Relaxed structures from a DFT study of these cases:
- bis(ethylcyclopentadienyl)ruthenium adsorbed on a full inhibitor layer of 1-octanethiol (bound by OctSH → C8H17S* + ½ H2; 5.6 per nm²) on bare TiN(100)
- the reaction Ru(EtCp)2 → C14H17Ru* + H* (by C-H scission, on the surface's metal atoms; Ru(EtCp)2 = bis(ethylcyclopentadienyl)ruthenium) at a full inhibitor layer of 1-octanethiol (bound by OctSH → C8H17S* + ½ H2; 5.6 per nm²) on bare TiN(100)
- the reaction [C8H17S]* + Ru(EtCp)2 → EtCp* + [C8H17S]Ru(EtCp) (Ru(EtCp)2 = bis(ethylcyclopentadienyl)ruthenium) at a full inhibitor layer of 1-octanethiol (bound by OctSH → C8H17S* + ½ H2; 5.6 per nm²) on bare TiN(100)
- bis(ethylcyclopentadienyl)ruthenium adsorbed on a full inhibitor layer of 1-octanethiol (bound by OctSH → C8H17S* + ½ H2; 5.6 per nm²), less one molecule per cell, on bare TiN(100)
- the reaction Ru(EtCp)2 → C14H17Ru* + H* (by C-H scission, on the surface's metal atoms; Ru(EtCp)2 = bis(ethylcyclopentadienyl)ruthenium) at a full inhibitor layer of 1-octanethiol (bound by OctSH → C8H17S* + ½ H2; 5.6 per nm²), less one molecule per cell, on bare TiN(100)
- the reaction [C8H17S]* + Ru(EtCp)2 → EtCp* + [C8H17S]Ru(EtCp) (Ru(EtCp)2 = bis(ethylcyclopentadienyl)ruthenium) at a full inhibitor layer of 1-octanethiol (bound by OctSH → C8H17S* + ½ H2; 5.6 per nm²), less one molecule per cell, on bare TiN(100)

They can include metastable forms and reference structures, such as a clean host or a free molecule. Learned potentials proposed many of the starting structures, and made any amorphous part.

A slab (C86H171N80RuS9Ti80), relaxed in r2SCAN+rVV10 with the first 80 atoms held:
427
Lattice="13.3585 0 0 0 13.3585 0 0 0 37.5" pbc="T T F"
N 0 0 6
N 6.679 0 6
Ti 4.676 0.668 6
Ti 11.355 0.668 6
N 2.672 1.336 6
N 9.351 1.336 6
Ti 0.668 2.004 6
Ti 7.347 2.004 6
N 5.343 2.672 6
N 12.023 2.672 6
Ti 3.34 3.34 6
Ti 10.019 3.34 6
N 1.336 4.008 6
N 8.015 4.008 6
Ti 6.011 4.676 6
Ti 12.691 4.676 6
N 4.008 5.343 6
N 10.687 5.343 6
Ti 2.004 6.011 6
Ti 8.683 6.011 6
N 0 6.679 6
N 6.679 6.679 6
Ti 4.676 7.347 6
Ti 11.355 7.347 6
N 2.672 8.015 6
N 9.351 8.015 6
Ti 0.668 8.683 6
Ti 7.347 8.683 6
N 5.343 9.351 6
N 12.023 9.351 6
Ti 3.34 10.019 6
Ti 10.019 10.019 6
N 1.336 10.687 6
N 8.015 10.687 6
Ti 6.011 11.355 6
Ti 12.691 11.355 6
N 4.008 12.023 6
N 10.687 12.023 6
Ti 2.004 12.691 6
Ti 8.683 12.691 6
Ti 0 0 8.112
Ti 6.679 0 8.112
N 4.676 0.668 8.112
N 11.355 0.668 8.112
Ti 2.672 1.336 8.112
Ti 9.351 1.336 8.112
N 0.668 2.004 8.112
N 7.347 2.004 8.112
Ti 5.343 2.672 8.112
Ti 12.023 2.672 8.112
N 3.34 3.34 8.112
N 10.019 3.34 8.112
Ti 1.336 4.008 8.112
Ti 8.015 4.008 8.112
N 6.011 4.676 8.112
N 12.691 4.676 8.112
Ti 4.008 5.343 8.112
Ti 10.687 5.343 8.112
N 2.004 6.011 8.112
N 8.683 6.011 8.112
Ti 0 6.679 8.112
Ti 6.679 6.679 8.112
N 4.676 7.347 8.112
N 11.355 7.347 8.112
Ti 2.672 8.015 8.112
Ti 9.351 8.015 8.112
N 0.668 8.683 8.112
N 7.347 8.683 8.112
Ti 5.343 9.351 8.112
Ti 12.023 9.351 8.112
N 3.34 10.019 8.112
N 10.019 10.019 8.112
Ti 1.336 10.687 8.112
Ti 8.015 10.687 8.112
N 6.011 11.355 8.112
N 12.691 11.355 8.112
Ti 4.008 12.023 8.112
Ti 10.687 12.023 8.112
N 2.004 12.691 8.112
N 8.683 12.691 8.112
N 6.676 0.002 10.239
Ti 4.651 0.655 10.23
Ti 11.36 0.68 10.233
Ti 0.662 1.992 10.241
Ti 7.37 2.014 10.235
N 5.344 2.668 10.237
Ti 10.004 3.332 10.23
Ti 3.329 3.355 10.21
Ti 6 4.689 10.215
Ti 12.703 4.679 10.228
Ti 1.987 6.01 10.233
Ti 8.696 6.005 10.236
Ti 11.343 7.34 10.234
Ti 4.682 7.362 10.223
Ti 0.683 8.692 10.226
Ti 7.337 8.671 10.233
Ti 3.328 10.026 10.243
Ti 10.034 10.021 10.224
Ti 6.017 11.34 10.211
Ti 12.679 11.352 10.238
Ti 2.021 12.699 10.23
Ti 8.689 12.675 10.218
N 2.668 1.346 10.273
N 9.352 1.326 10.266
N 12.018 2.68 10.274
N 1.334 4 10.268
N 8.007 4.013 10.264
N 10.69 5.332 10.269
N 3.997 5.36 10.26
N 6.685 6.672 10.267
N 13.352 6.689 10.271
N 2.676 8.012 10.269
N 9.345 8.019 10.27
N 12.029 9.342 10.267
N 5.337 9.357 10.271
N 1.332 10.7 10.274
N 8.022 10.671 10.259
N 4.014 12.016 10.272
N 10.687 12.031 10.269
N 0.004 13.35 10.272
Ti 6.678 0.002 12.227
Ti 5.344 2.67 12.221
N 3.392 3.379 12.24
N 5.934 4.654 12.243
N 6.072 11.371 12.242
N 11.413 0.695 12.276
N 0.608 1.973 12.304
N 9.945 3.299 12.285
N 12.751 4.705 12.259
N 1.942 5.982 12.296
N 8.738 6.039 12.289
N 11.29 7.31 12.29
N 4.733 7.378 12.253
N 7.283 8.645 12.285
N 0.73 8.717 12.258
N 3.284 9.994 12.312
N 10.082 10.048 12.258
N 12.625 11.321 12.289
N 8.623 12.642 12.264
N 2.075 12.727 12.27
N 4.68 0.673 12.4
Ti 9.343 1.321 12.378
Ti 2.676 1.361 12.382
N 7.34 1.999 12.423
Ti 12.016 2.694 12.374
Ti 1.358 3.979 12.38
Ti 8.002 4.007 12.373
Ti 10.697 5.324 12.375
Ti 3.985 5.387 12.36
Ti 6.692 6.643 12.361
Ti 13.353 6.702 12.372
Ti 2.689 8.002 12.383
Ti 9.343 8.036 12.372
Ti 12.039 9.334 12.374
Ti 5.333 9.388 12.375
Ti 1.333 10.717 12.378
Ti 8.036 10.651 12.364
Ti 4.03 12.016 12.395
Ti 10.67 12.057 12.366
Ti 0.014 13.341 12.382
S 10.141 0.198 14.517
S 2.268 2.801 14.526
S 11.575 4.168 14.515
S 7.472 5.279 14.508
S 3.582 6.843 14.524
S 12.913 8.161 14.512
S 8.882 9.482 14.503
S 0.852 12.167 14.523
S 4.917 10.919 14.551
H 5.287 4.282 14.735
H 6.884 8.221 14.96
H 8.131 12.311 15.036
H 10.973 6.876 15.149
H 12.245 10.889 15.121
H 0.33 1.51 15.163
H 9.625 2.907 15.153
H 1.623 5.587 15.179
H 2.925 9.743 15.241
H 6.767 2.375 15.257
C 6.143 4.437 15.407
C 7.584 8.804 15.571
C 8.794 12.981 15.599
C 1.002 2.198 15.687
C 10.304 3.586 15.678
C 2.321 6.254 15.698
C 11.643 7.569 15.671
C 12.913 11.574 15.655
C 3.656 10.378 15.754
H 8.21 0.495 15.904
H 12.319 12.445 15.945
H 0.41 3.067 15.985
C 6.58 3.125 16.039
H 9.719 4.459 15.981
H 1.753 7.131 16.019
H 11.046 8.436 15.963
H 7.02 9.643 15.981
H 3.13 11.276 16.088
H 5.794 5.128 16.178
H 8.742 7.12 16.205
H 11.486 2.019 16.541
H 4.581 2.474 16.518
H 3.478 4.652 16.532
H 9.946 11.396 16.453
H 2.213 0.656 16.569
H 7.533 3.27 16.558
H 12.815 6.005 16.557
H 4.76 8.726 16.559
H 0.704 9.998 16.55
C 8.17 7.931 16.666
C 9.373 12.26 16.807
C 1.635 1.529 16.897
C 10.932 2.901 16.88
C 2.967 5.553 16.883
C 12.277 6.902 16.881
H 6.25 7.008 16.944
C 4.285 9.64 16.927
C 0.168 10.897 16.872
C 5.538 2.626 17.031
H 5.932 0.502 17.072
H 11.661 3.577 17.342
H 3.735 6.211 17.309
H 13.025 7.58 17.311
H 8.876 8.516 17.265
H 7.569 11.183 17.271
H 0.917 11.567 17.312
H 10.084 12.923 17.314
H 2.346 2.226 17.355
H 5.081 10.26 17.36
H 13.254 0.399 17.503
H 9.185 1.788 17.459
H 10.521 5.837 17.536
H 11.761 9.837 17.519
H 1.224 4.481 17.563
C 7.091 7.343 17.564
H 2.481 8.662 17.597
H 7.902 5.363 17.742
C 5.937 1.354 17.765
H 5.366 3.418 17.771
C 8.314 11.794 17.796
C 0.604 1.113 17.942
C 9.898 2.484 17.918
C 12.497 10.535 17.937
C 1.967 5.18 17.971
C 11.259 6.533 17.953
C 3.276 9.291 18.018
H 6.968 1.454 18.13
H 0.01 1.989 18.229
H 9.311 3.359 18.23
H 10.695 7.428 18.245
H 6.686 8.124 18.217
H 11.932 11.433 18.219
H 7.768 12.656 18.19
H 1.405 6.072 18.274
C 7.587 6.179 18.408
H 2.783 10.207 18.368
H 9.49 10.156 18.526
H 3.98 1.039 18.58
H 11.109 0.957 18.825
H 5.618 5.429 18.845
C 5.014 1.075 18.941
H 3.226 3.692 18.892
H 12.476 5.031 18.901
H 4.398 7.657 18.864
H 0.324 9.018 18.904
C 8.907 10.986 18.943
H 1.841 12.993 18.908
H 8.484 6.48 18.96
H 5.156 12.288 19.042
C 10.52 1.826 19.142
C 1.242 0.514 19.187
C 2.632 4.565 19.195
C 11.896 5.915 19.191
C 3.914 8.579 19.206
C 13.132 9.926 19.181
H 7.014 10.042 19.314
C 6.54 5.679 19.388
H 9.627 11.604 19.496
H 1.952 1.24 19.6
H 5.06 1.925 19.635
H 11.236 2.52 19.602
H 7.142 3.616 19.556
H 3.347 5.287 19.611
H 12.623 6.622 19.614
H 4.719 9.208 19.608
H 0.528 10.619 19.575
H 8.759 0.728 19.71
C 5.311 13.152 19.704
H 10.168 4.813 19.835
H 0.924 3.44 19.868
H 2.174 7.547 19.944
H 11.378 8.899 19.894
C 7.858 10.432 19.898
H 12.877 12.772 19.877
H 6.37 13.126 19.989
H 6.272 6.499 20.066
C 9.499 1.389 20.182
C 6.976 4.479 20.215
H 8.801 8.525 20.188
C 0.249 0.129 20.276
C 1.647 4.156 20.281
C 10.887 5.523 20.262
C 2.934 8.244 20.324
C 12.134 9.594 20.282
H 8.939 2.264 20.536
H 7.444 11.244 20.507
H 13.029 1.017 20.562
H 1.06 5.032 20.582
H 10.302 6.407 20.553
H 2.388 9.149 20.62
H 11.585 10.503 20.562
H 7.943 4.691 20.689
H 3.428 13.342 20.694
H 4.999 3.902 20.792
C 8.378 9.329 20.808
H 3.907 10.929 20.783
C 4.438 13.016 20.947
H 10.648 13.13 21.012
H 6.444 8.453 21.078
H 2.894 2.666 21.218
H 12.111 4.029 21.209
H 4.197 6.764 21.249
H 13.328 8.083 21.245
H 1.472 11.994 21.232
C 5.953 4.119 21.281
C 10.123 0.667 21.368
H 9.207 9.706 21.419
H 6.562 2.053 21.545
C 2.313 3.552 21.51
C 11.524 4.909 21.501
C 3.606 7.64 21.55
C 12.781 8.992 21.522
C 4.374 11.603 21.506
C 0.917 12.9 21.512
H 4.794 0.349 21.719
C 7.294 8.746 21.704
H 5.371 11.214 21.725
H 10.894 1.304 21.82
H 1.67 0.246 21.885
H 3.04 4.267 21.914
H 5.776 4.998 21.913
H 12.243 5.619 21.931
H 8.122 6.753 21.864
H 0.179 9.687 21.91
H 4.324 8.362 21.96
H 8.276 13.1 21.955
H 9.794 3.801 22.129
H 0.584 2.477 22.201
C 6.362 2.943 22.151
H 1.89 6.538 22.233
H 11.034 7.965 22.234
H 12.545 11.88 22.287
C 9.111 0.272 22.434
H 6.912 9.529 22.371
H 3.796 11.563 22.433
C 7.761 7.55 22.52
C 1.33 3.172 22.608
C 10.514 4.505 22.567
C 2.632 7.232 22.647
C 11.785 8.66 22.626
C 13.317 12.57 22.646
H 7.273 3.17 22.714
H 12.788 0.124 22.946
H 8.683 1.182 22.869
H 5.58 2.685 22.87
H 0.774 4.064 22.917
H 9.933 5.385 22.868
H 11.238 9.57 22.904
H 2.069 8.114 22.974
H 6.954 7.136 23.13
H 10.089 11.825 23.129
H 8.581 7.823 23.19
H 2.563 1.644 23.527
H 11.713 2.969 23.523
H 3.857 5.682 23.543
C 9.7 12.763 23.537
H 6.704 0.502 23.604
H 12.987 7.149 23.617
H 1.197 11.051 23.579
C 2.012 2.544 23.814
C 11.161 3.873 23.792
C 3.326 6.59 23.84
C 12.442 8.064 23.864
C 0.672 11.972 23.851
H 6.895 11.2 23.972
H 10.532 13.272 24.032
H 1.421 12.665 24.243
C 6.028 13.252 24.184
H 2.728 3.24 24.26
H 11.87 4.562 24.259
H 4.063 7.27 24.274
H 13.16 8.763 24.302
H 8.954 12.521 24.298
C 6.126 11.839 24.38
H 10.417 3.602 24.543
H 1.293 2.263 24.588
H 2.616 6.32 24.626
H 11.706 7.817 24.632
H 13.334 11.733 24.658
H 6.452 8.998 24.83
H 4.024 9.599 24.809
C 4.876 0.357 24.89
H 4.532 1.379 24.946
H 6.917 2.532 25.24
C 5.032 11.416 25.204
C 4.266 12.586 25.52
C 4.684 10.012 25.585
H 8.588 2.651 25.782
C 5.891 9.1 25.761
H 7.523 4.047 25.934
C 7.565 2.959 26.007
H 5.585 8.099 26.073
H 3.378 12.602 26.135
Ru 6.281 12.843 26.3
H 9.047 0.409 26.428
H 6.567 9.507 26.515
H 4.092 10.034 26.505
C 8.219 0.12 27.059
H 8.535 11.274 27.297
C 7.136 2.482 27.39
C 7.948 12.152 27.518
C 7.208 0.997 27.57
H 6.112 2.809 27.594
H 7.767 2.958 28.15
C 6.767 12.198 28.321
C 6.313 0.195 28.352
H 6.301 11.359 28.816
H 5.441 0.562 28.872
